Compound  System  Functional  Remark  Result
bare Mo(110)  C atom (bonded to 3 H and C; one of 3 alike) of intact adsorbed (2,4-dimethylpentadienyl)(ethylcyclopentadienyl)ruthenium, coverage 0.89 per nm²  PBEsol ΔSCF on r²SCAN+rVV10 geometries  not checked against measurements; partly dissociated, with a bond stretched by over 18%; the hole is probably overscreened in this small cell; a charge-transfer final state, so the main line may lie higher  core-level C 1s binding-energy shift (relative to C bonded to 3 H and C in gaseous Ru(EtCp)(dmpd), C-C 1.50 Å, after adding the adsorbate-free surface's work function) 0.04 eV
cubic diamond (C)  tin on a lattice site next to oxygen on a lattice site, charge -1, spin 1/2, about C1 symmetry, nucleus: Sn with 1 O at 1.84 Å and 7 C at 1.92 to 2.56 Å, part of the defect, 2.52 Å from the atom with the most spin  hybrid DFT (HSE06)  the isotropic part lacks core polarization  principal ¹¹⁹Sn hyperfine value (smallest in size) 177 MHz; principal ¹¹⁹Sn hyperfine value (middle in size) 193 MHz; principal ¹¹⁹Sn hyperfine value (largest in size) 201 MHz
a single Sb adatom at an A step (with a square microfacet) of Pt(111)  -  RPBE  not checked against measurements  adsorption energy at the step's foot, from the free atom (negative if bound) -4.667 eV
Ge adatom/4H-SiC(0001):H (one H on each outermost Si)  -  r²SCAN+rVV10  not checked against measurements; the adatom is metastable, as it's lower once it enters or rearranges the surface; it has partly or wholly broken a bond of the surface  adsorption energy from the free atom (negative if bound) -1.540 eV
interstitial fluorine just below the scandium-terminated (010) surface of ScSi  axes c < a < b, the most weakly bound atom of an adsorbed layer of 10.3 F atoms/nm² (6 per cell), with the others left on the surface, most stable site 2.15 to 4.3 Å deep  RPBE on rescaled rev-vdW-DF2 geometries  the same calculation in rev-vdW-DF2 missed its lab check on pure metals  energy relative to F on the surface 1.26 eV
Mo(CO)6* → Mo(CO)5* + CO* step on Si-terminated tetragonal-phase MoSi2(112) at an I pre-coverage of 4.8 nm⁻²  cell cross-section 1.65 nm^2  rev-vdW-DF2  this method missed its lab check on clean surfaces' barriers  activation barrier from the adsorbed reactant 1.32 eV; energy of the transition state relative to the gas-phase reactant 0.95 eV
adsorbate-free β-Ga2O3(010)  etch step *Ga + *OH + HBr(g) → *Ga-Br + H2O(g) (HBr turning OH into H2O; once the site has reacted with 1 HBr), supercell cross-section 1.37 nm²  HSE06-D3(BJ)//r²SCAN+rVV10  not checked against measurements; includes a rearrangement after desorption; the surface is metastable, as it has a lower form  desorption energy of the gaseous product 1.24 eV
rutile SnO2  tin-site vacancy next to germanium substituting for tin, at the lowest point of the migration energy curve  hybrid DFT (HSE06)  depends on the cell's size; a rival form or path lies close; not checked against measurements  relaxation volume (charge -4, Fermi level at the valence band top) 2.7 Å³; relaxation volume (charge -4, Fermi level at the conduction band bottom) -32.6 Å³